Relaxed structures from a DFT study of interstitial H at the Sb core of the 30° Shockley partial in AlSb (F-43m)

They can include metastable forms and reference structures, such as a clean host or a free molecule. Learned potentials proposed many of the starting structures, and made any amorphous part.

The defect in the dipole's cell (Al288HSb288, charge +1), relaxed in r2SCAN:
577
Lattice="23.3494 -21.4254 1.0394 22.1577 21.4254 -0.9375 0 0 17.4789" pbc="T T T"
Sb 13.612 10.26 -0.401
Al 16.16 11.139 -0.263
Al 31.294 11.135 -0.331
Sb 18.736 6.688 -0.212
Sb 26.311 6.668 -0.179
Al 21.269 7.567 -0.176
Al 28.827 7.552 -0.238
Sb 21.232 10.24 -0.191
Sb 28.79 10.225 -0.243
Al 23.759 11.124 -0.186
Sb 16.183 13.817 -0.235
Al 18.725 14.701 -0.157
Al 26.274 14.686 -0.181
Sb 23.875 3.105 -0.091
Al 18.821 4.018 -0.141
Al 26.39 3.997 -0.118
Sb 23.756 13.799 -0.147
Sb 18.791 17.376 -0.065
Sb 26.297 17.363 -0.098
Al 24.006 0.434 0.042
Al 21.328 18.283 -0.038
Sb 14.129 -0.497 0.129
Al 16.589 0.445 0.056
Al 14.144 -3.187 0.3
Al 29.27 -3.115 0.254
Sb 31.909 -7.553 0.421
Sb 34.464 -3.907 0.416
Al 11.684 -6.876 0.5
Al 34.443 -6.609 0.523
Sb 11.71 -4.242 0.508
Sb 9.134 -7.633 0.641
H 11.764 3.253 0.699
Al 6.641 -3.157 0.771
Al 37.026 -3.063 0.91
Sb 6.698 -0.458 0.93
Al 4.245 0.484 1.042
Sb 44.899 -0.462 1.164
Al 42.399 0.447 1.23
Sb 4.596 3.143 1.317
Sb 37.193 -0.405 1.365
Al 7.149 4.036 1.395
Sb 7.219 6.707 1.488
Al 37.578 4.078 1.615
Sb 37.618 6.74 1.655
Al 9.759 7.567 1.71
Sb 35.071 3.258 1.808
Al 32.587 7.616 1.803
Sb 32.567 10.277 1.83
Al 12.344 11.179 1.762
Sb 14.921 6.712 1.869
Sb 30.094 6.677 1.938
Sb 17.436 10.258 1.936
Sb 10.429 -0.674 1.998
Al 30.161 4.001 2.004
Al 15.134 4.058 1.976
Sb 22.53 6.673 2.018
Al 17.469 7.587 1.96
Al 25.052 7.557 2.007
Sb 25.014 10.23 1.995
Al 19.972 11.137 1.993
Al 27.533 11.111 1.951
Sb 19.98 13.811 2.031
Sb 27.52 13.784 1.986
Al 22.509 14.7 2.049
Sb 32.741 -0.452 2.119
Sb 20.083 3.114 2.07
Sb 27.655 3.107 2.07
Al 22.608 4.001 2.082
Sb 22.559 17.375 2.14
Al 25.082 18.28 2.115
Sb 25.305 -0.458 2.221
Al 20.25 0.445 2.248
Al 27.816 0.435 2.182
Sb 12.676 2.966 2.236
Sb 17.742 -0.457 2.299
Al 12.869 0.281 2.319
Sb 20.398 -18.298 2.394
Al 22.914 -17.389 2.356
Sb 22.987 -14.714 2.439
Al 25.511 -13.819 2.449
Al 22.99 -6.688 2.449
Sb 22.93 -4.015 2.378
Al 17.883 -3.133 2.409
Al 25.452 -3.128 2.382
Al 17.97 -13.808 2.505
Sb 17.976 -11.137 2.533
Sb 25.542 -11.143 2.481
Al 28.071 -10.254 2.528
Al 20.491 -10.25 2.483
Sb 20.47 -7.576 2.467
Sb 28.07 -7.578 2.499
Sb 15.38 -4.039 2.503
Sb 30.564 -4.007 2.48
Al 33.091 -3.074 2.532
Al 15.422 -6.716 2.551
Al 30.602 -6.682 2.581
Al 10.398 -3.296 2.622
Al 35.055 0.719 2.618
Sb 33.162 -11.168 2.689
Al 12.935 -10.294 2.674
Sb 12.921 -7.629 2.711
Sb 35.715 -7.552 2.74
Al 7.873 -6.763 2.84
Sb 7.884 -4.096 2.905
Al 38.266 -6.697 2.98
Al 8.154 0.449 3.007
Sb 38.324 -4.02 3.069
Al 40.887 -3.142 3.168
Sb 3.08 -0.461 3.235
Al 0.585 0.458 3.298
Sb 41.151 -0.474 3.396
Al 38.653 0.4 3.501
Sb 8.483 3.081 3.549
Sb 38.801 3.1 3.749
Sb 11.072 6.642 3.917
Al 36.365 7.607 3.86
Al 33.869 4.177 4.004
Sb 33.828 6.816 3.995
Al 13.617 7.566 4.04
Sb 13.613 10.256 3.973
Al 31.309 11.133 4.036
Al 11.005 3.956 4.061
Al 28.835 7.565 4.127
Sb 28.797 10.237 4.125
Al 16.156 11.143 4.111
Sb 16.174 13.824 4.14
Sb 16.3 3.105 4.224
Sb 31.426 3.106 4.176
Al 26.391 3.998 4.249
Sb 18.731 6.681 4.163
Sb 26.32 6.671 4.189
Al 21.264 7.565 4.196
Sb 21.234 10.24 4.179
Al 23.761 11.127 4.184
Sb 23.767 13.804 4.221
Al 18.716 14.702 4.219
Al 26.289 14.694 4.188
Al 31.522 0.411 4.33
Sb 23.879 3.108 4.277
Al 18.834 4.009 4.251
Sb 18.771 17.377 4.318
Sb 26.34 17.375 4.268
Al 21.307 18.281 4.338
Sb 21.542 -0.455 4.421
Sb 29.021 -0.459 4.412
Al 24.046 0.439 4.398
Sb 24.16 -18.289 4.535
Al 16.437 0.432 4.459
Al 19.142 -17.4 4.595
Al 26.691 -17.381 4.551
Sb 26.772 -14.706 4.638
Al 21.726 -13.822 4.633
Sb 24.256 -7.579 4.643
Sb 19.154 -4.023 4.59
Sb 26.73 -4.021 4.589
Al 21.664 -3.127 4.554
Al 29.256 -3.12 4.631
Sb 13.923 -0.524 4.633
Sb 19.211 -14.721 4.672
Al 29.305 -13.812 4.711
Sb 21.747 -11.145 4.666
Sb 29.354 -11.133 4.726
Al 16.719 -10.26 4.73
Al 24.269 -10.253 4.662
Sb 16.698 -7.59 4.721
Al 19.209 -6.696 4.655
Al 26.784 -6.694 4.67
Al 14.114 -3.192 4.7
Sb 14.213 -11.162 4.827
Al 31.892 -10.242 4.849
Sb 31.915 -7.55 4.789
Sb 34.483 -3.905 4.78
Al 11.624 -6.706 4.878
Al 34.45 -6.608 4.89
Sb 11.591 -4.006 4.895
Sb 9.128 -7.623 5.011
Al 6.707 -3.163 5.136
Sb 6.973 -0.477 5.245
Al 35.116 0.718 5.233
Al 37.066 -3.097 5.258
Al 4.441 0.455 5.373
Sb 44.819 -0.462 5.558
Al 42.32 0.45 5.636
Sb 37.431 -0.472 5.714
Sb 4.634 3.128 5.674
Al 7.183 4.014 5.742
Sb 7.243 6.694 5.847
Al 37.604 4.081 5.954
Sb 37.627 6.742 6.024
Sb 35.115 3.234 6.132
Al 9.783 7.567 6.07
Al 12.343 11.183 6.132
Sb 14.904 6.672 6.248
Al 32.58 7.625 6.207
Sb 32.565 10.284 6.214
Sb 12.413 3.043 6.253
Al 30.15 4.006 6.341
Sb 30.088 6.682 6.307
Al 17.448 7.566 6.333
Sb 17.429 10.242 6.303
Al 27.532 11.107 6.322
Sb 27.646 3.108 6.44
Al 14.959 3.995 6.351
Sb 22.533 6.673 6.387
Al 25.055 7.556 6.373
Sb 25.014 10.228 6.365
Al 19.966 11.127 6.361
Sb 19.982 13.803 6.396
Sb 27.515 13.778 6.362
Al 22.51 14.697 6.413
Sb 32.962 -0.391 6.472
Sb 20.101 3.113 6.451
Al 22.621 4.002 6.456
Sb 22.567 17.374 6.498
Al 25.089 18.285 6.469
Sb 17.776 -0.462 6.611
Sb 25.273 -0.462 6.613
Al 20.276 0.444 6.585
Al 27.773 0.436 6.583
Al 22.902 -17.388 6.729
Sb 20.381 -18.297 6.768
Sb 22.981 -14.712 6.81
Al 25.505 -13.81 6.821
Sb 20.468 -7.576 6.844
Al 22.987 -6.689 6.823
Sb 22.926 -4.017 6.755
Sb 30.59 -3.985 6.844
Al 17.888 -3.137 6.766
Al 25.446 -3.13 6.756
Al 12.659 0.413 6.833
Al 17.975 -13.804 6.872
Sb 17.977 -11.134 6.908
Sb 25.543 -11.135 6.85
Al 20.491 -10.249 6.857
Al 28.074 -10.245 6.9
Sb 28.079 -7.567 6.868
Al 15.431 -6.732 6.915
Al 30.614 -6.666 6.948
Sb 15.394 -4.061 6.864
Al 33.122 -3.039 6.889
Al 12.934 -10.298 7.011
Sb 12.924 -7.636 7.007
Sb 33.165 -11.168 7.056
Sb 35.711 -7.548 7.113
Al 7.867 -6.773 7.22
Al 10.373 -3.29 7.198
Sb 7.863 -4.111 7.311
Al 38.259 -6.692 7.362
Sb 38.305 -4.012 7.467
Sb 3.122 -0.455 7.526
Al 40.865 -3.132 7.552
Al 0.623 0.459 7.612
Al 8 0.485 7.557
Sb 10.363 -0.671 7.818
Sb 41.056 -0.456 7.819
Sb 8.459 3.116 7.944
Al 38.55 0.475 7.962
Sb 38.783 3.148 8.134
Al 36.361 7.613 8.227
Al 11.043 3.937 8.342
Al 33.868 4.055 8.347
Sb 11.064 6.634 8.286
Sb 13.612 10.257 8.34
Sb 33.853 6.727 8.353
Al 13.604 7.566 8.402
Al 31.294 11.134 8.409
Sb 31.392 3.134 8.534
Sb 18.735 6.687 8.53
Al 28.827 7.552 8.501
Sb 21.232 10.239 8.549
Sb 28.79 10.224 8.497
Al 16.157 11.137 8.478
Sb 16.183 13.816 8.505
Al 31.608 0.472 8.616
Sb 16.285 3.113 8.556
Al 18.811 4.016 8.607
Al 26.392 3.997 8.624
Sb 26.312 6.668 8.561
Al 21.266 7.567 8.565
Al 23.758 11.123 8.554
Sb 23.755 13.798 8.592
Al 18.724 14.7 8.583
Al 26.273 14.686 8.558
Sb 26.297 17.362 8.641
Sb 29.1 -0.449 8.746
Sb 23.879 3.105 8.654
Sb 18.79 17.376 8.675
Al 21.327 18.282 8.7
Sb 21.496 -0.455 8.807
Al 24.008 0.434 8.783
Al 16.578 0.455 8.796
Sb 24.171 -18.29 8.893
Al 26.703 -17.384 8.902
Al 21.651 -3.126 8.928
Sb 14.124 -0.495 8.892
Al 19.14 -17.394 8.973
Sb 19.209 -14.716 9.045
Sb 26.779 -14.709 8.996
Al 21.725 -13.819 9.004
Sb 21.751 -11.143 9.036
Al 24.272 -10.25 9.033
Sb 24.263 -7.575 9.012
Al 19.197 -6.693 9.028
Al 26.791 -6.686 9.037
Sb 19.138 -4.018 8.966
Sb 26.741 -4.012 8.956
Al 14.142 -3.18 9.049
Al 29.27 -3.114 8.992
Al 29.316 -13.826 9.067
Sb 29.356 -11.143 9.092
Al 16.708 -10.263 9.104
Sb 16.684 -7.592 9.102
Sb 14.19 -11.142 9.197
Al 31.892 -10.245 9.215
Sb 31.91 -7.553 9.16
Al 11.684 -6.876 9.241
Sb 34.464 -3.906 9.155
Al 34.443 -6.607 9.262
Sb 11.712 -4.244 9.251
Sb 9.135 -7.635 9.381
Al 6.64 -3.155 9.509
Al 37.026 -3.063 9.649
Sb 6.692 -0.46 9.666
Al 4.243 0.486 9.779
Sb 44.898 -0.463 9.901
Al 42.398 0.447 9.969
Sb 37.194 -0.404 10.105
Sb 4.601 3.143 10.051
Al 7.163 4.02 10.117
Sb 7.231 6.698 10.226
Al 37.578 4.078 10.354
Sb 37.618 6.74 10.394
Al 9.779 7.561 10.431
Sb 35.072 3.258 10.548
Al 32.587 7.616 10.543
Al 12.341 11.182 10.498
Sb 12.445 3.07 10.559
Sb 14.913 6.687 10.605
Sb 32.568 10.277 10.57
Sb 10.434 -0.675 10.741
Al 14.971 4.012 10.696
Al 30.163 4.001 10.744
Sb 30.095 6.677 10.678
Al 17.452 7.575 10.7
Al 25.052 7.556 10.746
Sb 17.431 10.25 10.675
Sb 25.014 10.229 10.735
Al 19.967 11.132 10.732
Al 27.532 11.111 10.69
Sb 27.52 13.783 10.725
Sb 20.081 3.114 10.812
Sb 27.657 3.107 10.811
Al 22.605 4 10.824
Sb 22.529 6.672 10.757
Sb 19.978 13.808 10.77
Al 22.506 14.698 10.788
Sb 32.741 -0.452 10.859
Al 27.817 0.435 10.922
Sb 22.557 17.374 10.879
Al 25.079 18.278 10.852
Sb 17.735 -0.451 11.039
Sb 25.306 -0.459 10.962
Al 12.816 0.442 11.002
Al 20.243 0.446 10.989
Sb 20.395 -18.298 11.131
Al 22.91 -17.388 11.09
Sb 22.932 -4.015 11.119
Al 17.88 -3.126 11.149
Al 25.453 -3.128 11.122
Sb 22.986 -14.714 11.177
Al 17.97 -13.809 11.245
Al 25.51 -13.818 11.184
Sb 25.541 -11.142 11.218
Al 20.491 -10.25 11.224
Sb 20.472 -7.577 11.208
Sb 28.069 -7.576 11.237
Al 22.99 -6.688 11.19
Sb 15.38 -4.036 11.247
Sb 30.564 -4.005 11.219
Sb 17.977 -11.14 11.275
Al 28.07 -10.252 11.263
Al 15.421 -6.713 11.294
Al 30.601 -6.68 11.318
Al 33.091 -3.074 11.271
Sb 33.163 -11.17 11.425
Al 12.935 -10.294 11.415
Al 10.397 -3.291 11.361
Al 35.056 0.719 11.357
Sb 12.921 -7.63 11.451
Sb 35.716 -7.55 11.479
Al 7.872 -6.763 11.579
Sb 7.884 -4.097 11.641
Al 38.266 -6.696 11.719
Al 8.156 0.453 11.732
Sb 38.325 -4.019 11.808
Al 40.887 -3.142 11.908
Sb 3.075 -0.463 11.97
Al 0.581 0.457 12.036
Sb 41.152 -0.473 12.136
Al 38.654 0.4 12.241
Sb 8.487 3.084 12.284
Sb 38.801 3.1 12.489
Al 11.057 3.925 12.645
Sb 11.071 6.626 12.646
Al 36.366 7.607 12.6
Al 33.87 4.178 12.744
Sb 33.828 6.817 12.735
Sb 13.612 10.257 12.708
Al 13.607 7.566 12.758
Al 16.154 11.143 12.847
Al 31.309 11.135 12.775
Sb 16.26 3.113 12.919
Sb 31.428 3.106 12.916
Sb 18.728 6.678 12.898
Sb 26.321 6.671 12.928
Al 21.261 7.563 12.935
Al 28.835 7.565 12.867
Sb 21.232 10.238 12.918
Sb 28.797 10.238 12.865
Al 23.759 11.125 12.923
Sb 16.174 13.824 12.879
Al 26.287 14.692 12.927
Sb 23.879 3.108 13.016
Al 18.799 4.005 12.977
Al 26.392 3.998 12.988
Sb 23.765 13.802 12.96
Al 18.715 14.702 12.958
Sb 26.336 17.373 13.007
Al 24.045 0.439 13.138
Al 31.523 0.411 13.07
Sb 18.771 17.377 13.057
Al 21.307 18.281 13.077
Sb 21.54 -0.455 13.16
Sb 29.022 -0.459 13.152
Al 16.413 0.448 13.191
Sb 24.15 -18.29 13.269
Al 19.143 -17.401 13.335
Al 26.677 -17.378 13.272
Sb 19.153 -4.021 13.328
Sb 26.731 -4.021 13.329
Al 21.664 -3.126 13.294
Sb 13.883 -0.473 13.309
Sb 19.211 -14.722 13.412
Sb 26.77 -14.704 13.373
Al 21.726 -13.823 13.371
Al 29.304 -13.81 13.433
Sb 21.748 -11.146 13.405
Al 24.27 -10.254 13.401
Sb 24.257 -7.579 13.383
Al 19.209 -6.694 13.394
Al 26.785 -6.694 13.409
Al 14.099 -3.148 13.42
Al 29.256 -3.12 13.37
Sb 29.352 -11.131 13.461
Al 16.719 -10.26 13.47
Sb 16.699 -7.59 13.461
Sb 31.913 -7.546 13.526
Sb 34.484 -3.903 13.519
Sb 14.214 -11.162 13.567
Al 31.889 -10.236 13.576
Al 11.625 -6.703 13.618
Al 34.45 -6.606 13.627
Sb 11.591 -4.003 13.632
Sb 9.129 -7.621 13.749
Al 6.703 -3.167 13.87
Al 37.067 -3.096 13.997
Sb 6.965 -0.481 13.966
Al 35.117 0.718 13.972
Al 4.434 0.451 14.108
Sb 44.82 -0.462 14.299
Al 42.321 0.449 14.377
Sb 4.602 3.126 14.4
Al 7.135 4.023 14.425
Sb 37.432 -0.472 14.453
Sb 7.232 6.7 14.578
Al 37.605 4.08 14.694
Sb 37.628 6.741 14.764
Al 9.77 7.586 14.768
Sb 12.418 3.029 14.903
Sb 35.116 3.234 14.873
Al 32.58 7.626 14.946
Al 12.344 11.185 14.865
Sb 14.905 6.677 14.97
Sb 30.088 6.682 15.047
Sb 17.429 10.243 15.041
Sb 32.565 10.285 14.953
Al 14.959 4.002 15.065
Al 30.15 4.007 15.081
Sb 22.532 6.673 15.124
Al 17.451 7.567 15.067
Al 25.054 7.555 15.112
Sb 25.013 10.228 15.103
Al 19.967 11.128 15.1
Al 27.532 11.107 15.061
Sb 19.982 13.803 15.135
Sb 27.515 13.779 15.101
Sb 32.963 -0.391 15.213
Sb 20.091 3.114 15.174
Sb 27.646 3.108 15.18
Al 22.613 4.001 15.19
Al 22.51 14.697 15.152
Sb 22.567 17.374 15.238
Al 25.089 18.284 15.208
Sb 17.767 -0.459 15.336
Al 20.268 0.445 15.319
Al 27.773 0.436 15.323
Sb 25.273 -0.462 15.352
Sb 20.381 -18.297 15.508
Al 22.902 -17.388 15.468
Sb 22.981 -14.713 15.549
Sb 22.926 -4.017 15.494
Al 17.884 -3.133 15.501
Al 25.447 -3.13 15.495
Al 12.655 0.41 15.546
Al 17.976 -13.805 15.611
Al 25.504 -13.811 15.557
Sb 17.978 -11.135 15.647
Sb 25.543 -11.135 15.589
Al 20.492 -10.249 15.596
Al 28.074 -10.244 15.636
Sb 20.468 -7.576 15.583
Sb 28.08 -7.567 15.608
Al 15.427 -6.721 15.646
Al 22.987 -6.69 15.563
Sb 15.384 -4.045 15.582
Sb 30.59 -3.985 15.584
Al 33.123 -3.04 15.629
Al 12.934 -10.297 15.75
Sb 12.924 -7.634 15.745
Al 30.614 -6.666 15.687
Sb 33.16 -11.154 15.787
Sb 35.711 -7.547 15.852
Al 10.371 -3.29 15.932
Al 7.867 -6.772 15.958
Sb 7.86 -4.108 16.049
Al 38.26 -6.691 16.1
Sb 38.306 -4.012 16.207
Al 40.866 -3.132 16.291
Sb 3.124 -0.455 16.267
Al 7.991 0.457 16.277
Al 0.624 0.458 16.354
Sb 10.367 -0.667 16.553
Sb 41.057 -0.456 16.559
Al 38.551 0.475 16.702
Sb 8.356 3.109 16.652
Al 10.849 4.072 16.726
Sb 38.785 3.148 16.874
Sb 11.054 6.701 17.016
Al 36.362 7.613 16.966
Al 33.868 4.055 17.086
Sb 33.853 6.727 17.093
Al 13.626 7.572 17.124
Sb 16.293 3.104 17.268
Sb 31.392 3.134 17.273
Al 31.608 0.472 17.355
Sb 21.493 -0.454 17.54
Sb 29.099 -0.449 17.485
Sb 24.168 -18.29 17.635
Al 26.699 -17.383 17.642
Al 19.143 -17.394 17.714
Sb 26.774 -14.708 17.735
Al 21.726 -13.82 17.744
Sb 19.136 -4.017 17.7
Sb 26.742 -4.013 17.696
Al 21.65 -3.126 17.665
Sb 19.21 -14.716 17.785
Al 29.309 -13.821 17.799
Sb 21.752 -11.144 17.775
Sb 29.354 -11.14 17.831
Al 16.707 -10.26 17.84
Al 24.273 -10.251 17.773
Sb 16.682 -7.587 17.833
Sb 24.264 -7.576 17.752
Al 19.196 -6.693 17.765
Al 26.791 -6.687 17.778
Sb 14.191 -11.141 17.936
Al 31.89 -10.245 17.954
